Calculations on an O atom (bonded to 2 In and 1 Ga at 1.87 to 2.10 Å) in InGaZnO4 (amorphous, low density, 5.53 g/cm³) (non-defective cell, melt-quench realization 2) with r2SCAN with semicore states (remark: such values missed their lab check; a learned potential made the glass) yield a C_Q(¹⁷O) of 3.44 MHz.

With HSE06 on r2SCAN geometries, we obtain for an O atom (bonded to 2 In and 1 Ga; 2.78 Å from the defect) at an O vacancy holding one H (charge -1; as H on metal; the missing O was bonded to 2 In and 1 Ga; nearest metals Ga at 1.7 Å, In at 2.3 Å, In at 2.4 Å, Ga at 3.1 Å and In at 3.2 Å) in amorphous In-Ga oxide (In:Ga = 1:1) (remark: such values missed their lab check; a learned potential made the glass; metals trap two of the electrons, and in HSE06 such forms are almost never as stable as charge +1) a C_Q(¹⁷O) of -5.67 MHz.

Calculations on an O atom (bonded to 2 In and 1 Zn; 3.29 Å from the defect) at an O vacancy (charge +2; the missing O was bonded to 3 In and 1 Zn; nearest metals In at 2.3 Å, In at 2.4 Å, In at 2.4 Å, Zn at 2.7 Å and Ga at 3.6 Å) in non-crystalline In–Ga–Zn oxide with [In]:[Ga]:[Zn] = 4:1:1 with r2SCAN meta-GGA (remark: such values missed their lab check; a learned potential made the glass; includes a lasting rearrangement of the glass) yield a C_Q(¹⁷O) of 4.59 MHz and an EFG asymmetry parameter η of 0.06.

Calculations on an O atom (bonded to 3 In and 1 Zn at 1.95 to 2.23 Å) (the higher in coupling of 2 such) in amorphous In-Ga-Zn oxide (In:Ga:Zn = 10:1:1) (defect-free, quenched sample 2) with r2SCAN with semicore states (remark: such values missed their lab check; a learned potential made the glass) yield a C_Q(¹⁷O) of -0.53 MHz.

With HSE06 on r2SCAN geometries, we obtain for an O atom (bonded to 3 In and 1 Zn; 3.88 Å from the defect) at interstitial H (charge -1; as a hydroxyl; nearest metals Zn at 2.4 Å, Zn at 2.5 Å, In at 2.7 Å, Zn at 2.9 Å and Zn at 3.3 Å) in non-crystalline In–Ga–Zn oxide with [In]:[Ga]:[Zn] = 5:1:6 (remark: such values missed their lab check; a learned potential made the glass; it may ionize in a larger cell; metals trap two of the electrons, and in HSE06 such forms are almost never as stable as charge +1; the sign means little, as η is near 1) a C_Q(¹⁷O) of 3.45 MHz.

With r2SCAN meta-GGA, we obtain for an O atom (bonded to 1 In, 1 Ga and 2 Zn; to 1 Ga and 2 Zn without the defect; 3.04 Å from the defect) at an O vacancy (charge 0; the missing O was bonded to 1 In and 2 Zn; nearest metals Zn at 1.6 Å, Zn at 1.7 Å, In at 1.9 Å, Zn at 3.0 Å and Zn at 3.0 Å) in non-crystalline In–Ga–Zn oxide with [In]:[Ga]:[Zn] = 1:3:6 (remark: such values missed their lab check; a learned potential made the glass) a C_Q(¹⁷O) of -2.36 MHz and an EFG asymmetry parameter η of 0.89.

Calculations on an O atom (bonded to 1 Ga and 2 Zn; 2.86 Å from the defect) at an O vacancy holding one H (charge +1; as H on metal; the missing O was bonded to 1 In and 3 Zn; nearest metals Zn at 1.8 Å, In at 2.1 Å, Zn at 2.3 Å, Zn at 2.5 Å and Zn at 3.6 Å) in non-crystalline In–Ga–Zn oxide with [In]:[Ga]:[Zn] = 1:1:2 with LAK on r2SCAN geometries (remark: such values missed their lab check; a learned potential made the glass) yield a C_Q(¹⁷O) of 4.93 MHz.

With HSE06 on r2SCAN geometries, we obtain for an O atom (bonded to 2 In and 1 Ga; 3.75 Å from the defect) at interstitial H (charge -1; as a hydroxyl; nearest metals In at 2.6 Å, Ga at 2.8 Å, Ga at 2.8 Å, In at 2.9 Å and Ga at 3.0 Å) in amorphous oxide of In and Ga in the atomic ratio 3:1 (remark: such values missed their lab check; a learned potential made the glass; it may ionize in a larger cell; metals trap two of the electrons, and in HSE06 such forms are almost never as stable as charge +1) a C_Q(¹⁷O) of 5.36 MHz.

Calculations on an O atom (bonded to 3 In; 2.96 Å from the defect) at interstitial H (charge -1; as H on metal; nearest metals In at 1.7 Å, Ga at 2.9 Å, In at 3.0 Å, In at 3.4 Å and In at 3.4 Å) in non-crystalline In–Ga–Zn oxide with [In]:[Ga]:[Zn] = 3:1:2 with LAK on r2SCAN geometries (remark: such values missed their lab check; a learned potential made the glass; usually not the lowest form at this charge) yield a C_Q(¹⁷O) of 5.88 MHz.

Calculations on an O atom (bonded to 2 In and 1 Ga; to 3 In and 1 Ga without the defect; 1.49 Å from the defect) at interstitial H (charge -1; as a hydroxyl; nearest metals Ga at 2.4 Å, In at 2.5 Å, Ga at 2.6 Å, In at 2.6 Å and In at 2.7 Å) in amorphous oxide of In and Ga in the atomic ratio 2:1 with r2SCAN meta-GGA (remark: such values missed their lab check; a learned potential made the glass; metals trap two of the electrons, and in HSE06 such forms are almost never as stable as charge +1) yield a C_Q(¹⁷O) of 3.19 MHz and an EFG asymmetry parameter η of 0.72.

With HSE06 on r2SCAN geometries, we obtain for an O atom (bonded to 3 Ga; 2.81 Å from the defect) at an O vacancy (charge 0; the missing O was bonded to 3 Ga; nearest metals Ga at 1.4 Å, Ga at 1.5 Å, Ga at 2.3 Å, Ga at 3.2 Å and Ga at 3.6 Å) in amorphous Ga2O3 (remark: such values missed their lab check; a learned potential made the glass) a C_Q(¹⁷O) of 5.68 MHz.

Calculations on an O atom (bonded to 3 In and 1 Zn at 2.04 to 2.28 Å) in non-crystalline In–Ga–Zn oxide with [In]:[Ga]:[Zn] = 3:1:1 (non-defective cell, melt-quench realization 4) with r2SCAN meta-GGA (remark: such values missed their lab check; a learned potential made the glass) yield a C_Q(¹⁷O) of 2.62 MHz and an EFG asymmetry parameter η of 0.65.